First-principles data

formula, symmetry, system, functional, result, measured
fluorite cadmium fluoride (111) surface, No. 225, -, DFT (r2SCAN), surface energy σ 0.48 J/m2, -
Cu2 O5 Zr1, No. 9, -, "the learned potential PET-MAD, at its own relaxed structure and not DFT's", "V_0 (MLIP-relaxed structure) 11.32 A^3/atom; MLIP formation energy (MLIP-relaxed structures) -1.612 eV atom⁻¹; ML-potential decomposition energy (negative if stable, all structures relaxed with the same potential) 198 meV/atom", -
Ru2CrSi, Fm-3m, "double counting: fixed, bands: r2scan, kelvin: 600", r²SCAN+DMFT at 600 K with a fixed double counting, "minimum of the magnetic-ion character at the VBM and at the CBM (DMFT, 0 if gapless or if the gap is set by a wide band) 43 %", -
Ca1 Ga2 Ni4 (201) surface, No. 136, no spin, DFT (r2SCAN), work function 3.28 eV, -
C49 hafnium disilicide, -, -, DFT (r2SCAN), E_form -0.56 eV atom⁻¹, -
Nb1 Si2 Zr1, No. 31, -, DFT (r2SCAN), calculated density 6.07 g/cm³; formation energy ΔE_cp relative to the most competing phases 81 meV/atom; atomization energy per atom 6.15 eV atom⁻¹; density of states at the Fermi energy 0.43 per eV per atom, -
AuCrTiMoO6, Pmmm, -, r²SCAN+U, cell volume per atom 12.9 A^3/atom, -
Cu2 O4 Ti1, No. 1, -, DFT (r2SCAN), calculated E_g^dir 0.83 eV, -
thorium monocarbide (ThC), No. 12, no spin, DFT (r2SCAN), E_form -0.41 eV atom⁻¹, "ThC (cubic, Fm-3m): formation enthalpy -125.5 kJ/mol (298 K)"
Co1 Ni3 Si8 (110) surface, No. 221, no spin, DFT (r2SCAN), surface energy σ 1.51 J/m2, -
As1 Au1 C1, No. 10, -, r²SCAN+rVV10, calculated density 9.63 g/cm³; formation energy ΔE_cp relative to the most competing phases 51 meV/atom; density of states at the Fermi energy 0.17 per eV per atom, -
Ca5 Ge6 O28 Si1 Te1 Zr3, No. 1, -, DD-r²SCANH with spin-orbit coupling, calculated band-gap energy 5.82 eV, -